Calculated properties

Q: What does DD-PBE0 on HSE06 geometries give for an As$_\text{O}$ center in alpha-aluminium oxide (charge 0, spin 1/2, about C2 symmetry, nucleus: O with 4 Al at 1.85 to 1.95 Å, 2.96 Å from the atom with the most spin, mean of 2 alike)?
A: The ¹⁷O isotropic hyperfine coupling constant is -8.93 MHz, the A$_{dip}$(¹⁷O) (A∥ = A$_{iso}$ + 2A_dip) is -2.30 MHz, the ¹⁷O quadrupole coupling constant is -2.61 MHz and the integrated spin magnetization in the atom's Voronoi volume is 0.016 electrons.

Task: estimate the r²SCAN on HSE06 geometries result for Au on Si's site in alpha-quartz SiO2 [P3221] (charge -2, spin 1/2, about C1 symmetry, nucleus: O with 2 Si at 1.61 to 1.62 Å, 3.49 Å from the atom with the most spin) (remark: in a test radical the isotropic part was over 25% off the all-electron value).
Answer: ¹⁷O isotropic hyperfine coupling constant -4.96 MHz and A$_{dip}$(¹⁷O) (A∥ = A$_{iso}$ + 2A_dip) -1.04 MHz

Task: estimate the DD-PBE0 on HSE06 geometries result for Mn on Hf's site in monoclinic HfO2 [P21/c] (charge 0, spin 3/2, about C1 symmetry, nucleus: O with 1 Mn at 1.93 Å and 2 Hf at 2.14 to 2.19 Å, 1.93 Å from the atom with the most spin).
Answer: ¹⁷O isotropic hyperfine coupling constant 2.03 MHz, A$_{dip}$(¹⁷O) (A∥ = A$_{iso}$ + 2A_dip) 4.73 MHz, ¹⁷O quadrupole coupling constant -5.74 MHz and integrated spin magnetization in the atom's Voronoi volume -0.013 electrons

Task: estimate the r²SCAN on HSE06 geometries result for the F$_\text{O}$-V$_\text{Zn}$ complex in wurtzite zinc(II) oxide (charge 0, spin 1/2, about C1 symmetry, nucleus: O with 4 Zn at 1.96 to 1.99 Å, 3.02 Å from the atom with the most spin) (remark: in a test radical the isotropic part was over 25% off the all-electron value).
Answer: ¹⁷O isotropic hyperfine coupling constant -3.58 MHz and A$_{dip}$(¹⁷O) (A∥ = A$_{iso}$ + 2A_dip) -6.59 MHz

Q: What does r²SCAN on HSE06 geometries give for the W$_\text{In}$-V$_\text{Ga}$ complex in monoclinic indium gallium zinc oxide [P2/m] (Ga and Zn ordered in rows, charge +1, spin 1/2, on the In site with 6 O at a mean 2.19 Å, about C1 symmetry, nucleus: O with 2 Zn at 1.96 to 1.97 Å and 1 Ga at 2.15 Å, with the most spin) (remark: not fully relaxed; in a test radical the isotropic part was over 25% off the all-electron value)?
A: The ¹⁷O isotropic hyperfine coupling constant is -92.5 MHz and the A$_{dip}$(¹⁷O) (A∥ = A$_{iso}$ + 2A_dip) is -113 MHz.

Q: What does DD-PBE0 on HSE06 geometries give for a C$_\text{i}$ center in monoclinic zirconium oxide (charge +3, spin 1/2, about C1 symmetry, nucleus: O with 1 C at 1.35 Å and 3 Zr at 2.25 to 2.43 Å, 1.35 Å from the atom with the most spin) (remark: this charge is never the stable one)?
A: The ¹⁷O isotropic hyperfine coupling constant is -25.2 MHz, the A$_{dip}$(¹⁷O) (A∥ = A$_{iso}$ + 2A_dip) is -16.9 MHz, the ¹⁷O quadrupole coupling constant is -7.70 MHz and the integrated spin magnetization in the atom's Voronoi volume is 0.094 electrons.

Task: estimate the DD-PBE0 on HSE06 geometries result for a V$_\text{La}$ center in hexagonal lanthanum(III) oxide (charge 0, spin 1/2, about C1 symmetry, nucleus: O with 4 La at 2.37 to 2.49 Å, 3.76 Å from the atom with the most spin) (remark: a lower, rearranged state exists; the state is in doubt).
Answer: ¹⁷O isotropic hyperfine coupling constant -2.37 MHz, A$_{dip}$(¹⁷O) (A∥ = A$_{iso}$ + 2A_dip) -2.50 MHz, ¹⁷O quadrupole coupling constant -0.87 MHz and integrated spin magnetization in the atom's Voronoi volume 0.013 electrons

Task: estimate the PBEsol on HSE06 geometries result for C on O's site in β-Ga2O3 [C2/m] (charge +1, spin 1/2, on the O site with 3 Ga at a mean 1.87 Å, about Cs symmetry, nucleus: O with 3 Ga at 1.84 to 1.96 Å, 3.2 Å from the atom with the most spin, mean of 2 alike) (remark: this charge is never the stable one).
Answer: ¹⁷O isotropic hyperfine coupling constant -4.13 MHz, A$_{dip}$(¹⁷O) (A∥ = A$_{iso}$ + 2A_dip) -5.39 MHz, ¹⁷O quadrupole coupling constant 5.23 MHz and integrated spin magnetization in the atom's Voronoi volume 0.032 electrons

Task: estimate the r²SCAN on HSE06 geometries result for the C$_\text{O}$-V$_\text{O}$ complex in bixbyite indium sesquioxide [Ia$\bar{3}$] (charge +1, spin 1/2, about C1 symmetry, nucleus: O with 4 In at 2.16 to 2.21 Å, 2.93 Å from the atom with the most spin) (remark: this charge is never the stable one; in a test radical the isotropic part was over 25% off the all-electron value).
Answer: ¹⁷O isotropic hyperfine coupling constant -25.9 MHz and A$_{dip}$(¹⁷O) (A∥ = A$_{iso}$ + 2A_dip) -7.92 MHz

Task: estimate the PBEsol on HSE06 geometries result for a C$_\text{O}$ center in rock-salt magnesia (charge -1, spin 1/2, about D3d symmetry, nucleus: O with 6 Mg at 2.10 to 2.11 Å, 5.95 Å from the atom with the most spin, mean of 6 alike).
Answer: ¹⁷O isotropic hyperfine coupling constant -0.51 MHz, A$_{dip}$(¹⁷O) (A∥ = A$_{iso}$ + 2A_dip) -0.25 MHz, ¹⁷O quadrupole coupling constant 0.09 MHz and integrated spin magnetization in the atom's Voronoi volume 0.001 electrons

Task: estimate the r²SCAN on HSE06 geometries result for the Al$_\text{Si}$-H$_\text{i}$ complex in sinoite (disilicon dinitride oxide) (charge -1, spin 1/2, about C1 symmetry, nucleus: O with 2 Si at 1.61 to 1.63 Å, 2.46 Å from the atom with the most spin) (remark: this charge is never the stable one; in a test radical the isotropic part was over 25% off the all-electron value).
Answer: ¹⁷O isotropic hyperfine coupling constant -18.1 MHz and A$_{dip}$(¹⁷O) (A∥ = A$_{iso}$ + 2A_dip) -3.94 MHz

Q: What does DD-PBE0 on HSE06 geometries give for Si on Hf's site in HfZrO4 [Pc] (polar orthorhombic phase, Hf and Zr in alternate (001) planes, charge -1, spin 1/2, about C1 symmetry, nucleus: O with 1 Si at 1.69 Å and 2 Zr at 2.09 to 2.27 Å, 1.69 Å from the atom with the most spin)?
A: The ¹⁷O isotropic hyperfine coupling constant is -36.0 MHz, the A$_{dip}$(¹⁷O) (A∥ = A$_{iso}$ + 2A_dip) is -6.49 MHz, the ¹⁷O quadrupole coupling constant is -3.39 MHz and the integrated spin magnetization in the atom's Voronoi volume is 0.040 electrons.

Task: estimate the DD-PBE0 on HSE06 geometries result for N on O's site in α-quartz GeO2 [P3121] (charge 0, spin 1/2, about C1 symmetry, nucleus: O with 2 Ge at 1.74 Å, 2.96 Å from the atom with the most spin).
Answer: ¹⁷O isotropic hyperfine coupling constant -3.62 MHz, A$_{dip}$(¹⁷O) (A∥ = A$_{iso}$ + 2A_dip) -1.16 MHz, ¹⁷O quadrupole coupling constant -7.70 MHz and integrated spin magnetization in the atom's Voronoi volume 0.006 electrons

Task: estimate the PBEsol on HSE06 geometries result for a vacancy of O next to a vacancy of O in cubic Y2O3 [Ia-3] (charge -1, spin 1/2, about C2 symmetry, nucleus: O with 4 Y at 2.22 to 2.34 Å, 2.34 Å from the atom with the most spin, mean of 2 alike).
Answer: ¹⁷O isotropic hyperfine coupling constant -3.07 MHz, A$_{dip}$(¹⁷O) (A∥ = A$_{iso}$ + 2A_dip) -2.21 MHz, ¹⁷O quadrupole coupling constant -1.08 MHz and integrated spin magnetization in the atom's Voronoi volume 0.047 electrons

Q: What does PBEsol on HSE06 geometries give for a V$_\text{O}$ center in rutile titania [P4$_{2}$/mnm] (charge +1, spin 1/2, about Cs symmetry, nucleus: O with 3 Ti at 1.87 to 2.00 Å, 2.0 Å from the atom with the most spin) (remark: the defect's images may have set the spin's place; its structure isn't quite that of the measured centre)?
A: The ¹⁷O isotropic hyperfine coupling constant is 4.94 MHz, the A$_{dip}$(¹⁷O) (A∥ = A$_{iso}$ + 2A_dip) is -2.29 MHz and the integrated spin magnetization in the atom's Voronoi volume is 0.013 electrons.